DFT results

PET-OMat-S (machine-learned potential) gives trigonal CoIr2Si6 (space group P-3m1) a lowest ω_opt(Γ) (< 0 if imaginary) of 67.50 cm^-1. PET-OMat-S (machine-learned potential) gives rhombohedral Sb5Ga2N7 (space group R3m) (remark: doubtful: it relaxed to a cell whose proportions differ from the given one's by over 8%) a volume of 20 Å3/atom. DFT (LDA) predicts that tetragonal TaNbP2 (space group P4/mmm) has a calculated electronic band gap of 0.0 eV. PBE+D3(BJ) gives cubic Cd4TeS3 (space group P-43m) (+0.8% uniaxial deformation along [111]) a hole effective mass mh* harmonically averaged over directions of 0.233 m_0. PBE+D3(BJ) predicts that GaAlN2 (space group P3m1) has an average electron effective mass of 0.25 m_0. DFT (LDA) predicts that trigonal WVS4 (space group P-3m1) has a DOS within ~0.4 eV of EF of 0.389 states/eV per atom and a maximum local spin moment of 0.001 μB. PBE+D3(BJ) gives hexagonal WNbS3Te (space group P-6m2) a volume of 19 Å3/atom. r2SCAN+D3(BJ) gives orthorhombic WMo2ReS8 (space group Pmm2) (+3% uniaxial deformation along [100]) a volume of 18 Å3/atom. DFT-PBEsol predicts that VWC2 (space group Pmm2) has a lowest ω_opt(Γ) (< 0 if imaginary) of 211.5 cm^-1. DFT (LDA) gives cubic Mg3Tm (space group Pm-3m) a DOS within ~0.2 eV of EF of 3.483 states/eV per atom, a mean carrier speed at the Fermi energy of 1.253 10⁵ m/s, a spin polarisation in the vicinity of the Fermi level of -77.80 % and a maximum local spin moment of 1.242 μB. revTPSS gives TiCu (space group Amm2) (-1% uniaxial strain along [100]) a DOS within ~0.2 eV of EF of 1.019 states/eV per atom. DFT-r2SCAN gives monoclinic W4MoN5 (space group Cm) (at a pressure of 4 GPa) a maximum distance from W to its first-shell neighbors of 2.205 Å and a relative volume change of -1.016 %. PET-OMat-S (machine-learned potential) predicts that hexagonal SrAu5 (space group P6/mmm) (+1.5% strain along [0001], no Poisson relaxation) has a lowest ω_opt(Γ) (< 0 if imaginary) of 39.93 cm^-1. rSCAN gives monoclinic GeSi2S (space group Cm) (at a pressure of 1.5 GPa) a DOS within ~0.4 eV of EF of 0.167 states/eV per atom. DFT-PBE predicts that SrInBi (space group P63/mmc) has a DOS within ~0.2 eV of EF of 0.489 states/eV per atom. MACE-MPA-0 (machine-learned potential) gives rhombohedral InGaAl2S6 (space group R3) a lowest ω_opt(Γ) (< 0 if imaginary) of 87.68 cm^-1. DFT-r2SCAN gives tetragonal BaPtSi3 (space group I4mm) a lowest ω_opt(Γ) (< 0 if imaginary) of 117.6 cm^-1. PET-OMAD-S (machine-learned potential) predicts that tetragonal TiIn (space group P4/mmm) has an elastic stiffness coefficient c44 of 83.56 GPa, a Poisson's ratio from the Hill-averaged bulk and shear moduli of 0.271, a polycrystalline longitudinal sound velocity of 4.790 km s⁻¹, a polycrystalline transverse sound velocity of 2.686 km s⁻¹ and a ΘD (elastic) of 336.8 K. HSE06@PBE gives a sheet of As4S3Se3 (in the Sb4S3Se3 lattice) (remark: doubtful) an IP of 6.1 eV. PBE0@PBE gives MgZn5O6 (space group P31m) (+2% biaxial strain in the (10-10) plane) a calculated minimum direct energy gap of 3.450 eV. HSE06@PBE predicts that monoclinic ZnCdSn4O6 (space group Cm) has a calculated electronic band gap of 1.6 eV. DFT-PBE gives wurtzite SiC (hexagonal wurtzite as starting point) an energy relative to the Pmma phase of -769.3 meV per atom. DFT (LDA) predicts that monoclinic SnGe2SiO8 (space group C2/m) (ε_biax = +3% in the (001) plane) has an average of the two in-plane principal stresses (tension taken as positive) of 11.66 GPa. DFT-r2SCAN predicts that NbReSi4 (space group C2/m) (+2.4% biaxial strain in the (001) plane) has a DOS within ~0.2 eV of EF of 0.186 states/eV per atom. DFT-PBE gives PbHg4S5 (space group Imm2) (+2% biaxial strain in the (100) plane) a hole effective mass mh* harmonically averaged over directions of 1.610 m_0, a ΔE vs. the undeformed cell of 4.637 meV per atom and an average of the two in-plane principal stresses (tension taken as positive) of 1.294 GPa. PET-MAD-S 1.6 (machine-learned potential) gives ScBAlN3 (space group P3m1) an E_f of -0.7 eV per atom. DFT (LDA) gives a sheet of MoS2 (under an in-plane biaxial strain of -0.5%) a workfunction of 5.9 eV. DFT-PBEsol gives SrCuP (space group P63/mmc) a volume of 20 Å3/atom. DFT-PBEsol predicts that tetragonal Sr3Hf2TaO9 (space group P4/mmm) has a volume of 13 Å3/atom. PET-OMat-S (machine-learned potential) gives rhombohedral Sn4S7Se (space group R3m) (+2.4% uniaxial deformation along [11-20]) a ΔE vs. the undeformed cell of 2.665 meV per atom and a σ_uniaxial (tensile > 0) of 1.383 GPa. PBE+U gives CoBiO4 (space group Imma) an E_f of -1.2 eV per atom. DFT (LDA) gives trigonal Ag2AuSn (space group P3m1) (at a pressure of 8 GPa) a calculated electronic band gap of 0.0 eV.